Computed values

With SevenNet-0 (machine-learned potential), we obtain for Ba3GaPO7 (P6_3mc, no. 186) a formation energy of -2.63 eV per atom. With PET-OMAD-S+D3(BJ) (machine-learned potential), we obtain for Ga2Al2P3As (Amm2, no. 38) a formation energy of -0.40 eV per atom. With r2SCAN+D3(BJ), we obtain for SnS2 (Imma, no. 74) (remark: doubtful: it includes the strain energy of another functional's geometry) a formation energy of -0.42 eV per atom. Experimentally, SnS2 (P-3m1) has a formation enthalpy of -40 kcal/mol (298 K). With PET-OMat-S (machine-learned potential), we obtain for TaNb2P3 (Cm, no. 8) (Cm atomic arrangement with 42% mixed pairs) a formation energy of -0.96 eV per atom. Calculations on Ti2Au3In3 (Amm2, no. 38) with DFT (PBE) (remark: doubtful: it includes the strain energy of another functional's geometry) yield a formation energy of -0.17 eV per atom. With DFT-LDA, we obtain for SnSi5 (Imm2, no. 44) a formation energy of 0.06 eV per atom. Calculations on delta-WN with DFT (PBEsol) yield a formation energy of -0.30 eV per atom. As measured, WN (P-6m2) has a formation enthalpy of -24.5 kJ/mol, or -0.127 eV/atom (δ, WC-type, 298 K). Calculations on ScBSb2 (Pmma) with rev-vdW-DF2 yield a formation energy of 0.24 eV per atom. With DFT (PBE), we obtain for Nd5Co2As (I4/mcm, no. 140) a formation energy of -0.37 eV per atom. With rev-vdW-DF2, we obtain for Ti3VC4 (Pm-3m, no. 221) a formation energy of -0.83 eV per atom. Calculations on Ga2InAs3 (Imm2, no. 44) with PET-MAD-S 1.6 (machine-learned potential) yield a formation energy of -0.41 eV per atom. With DFT (PBE), we obtain for TaCoAl2 (I-4m2) (remark: doubtful: it includes the strain energy of another functional's geometry) a formation energy of -0.19 eV per atom. With rVV10, we obtain for SnTiS2Se2 (P3m1, no. 156) a formation energy of -0.79 eV per atom. With DFT (PBE), we obtain for Ge2Ga2Te5 (P-3m1, no. 164) (remark: doubtful: it includes the strain energy of another functional's geometry) a formation energy of -0.14 eV per atom. With DFT (PBE), we obtain for Fe4CoNi3 (I4/mmm, no. 139) (remark: doubtful: it includes the strain energy of another functional's geometry) a formation energy of -0.03 eV per atom. Calculations on V2W3N5 (P-6m2, no. 187) with DFT (r2SCAN) (remark: doubtful: it includes the strain energy of another functional's geometry) yield a formation energy of -0.69 eV per atom.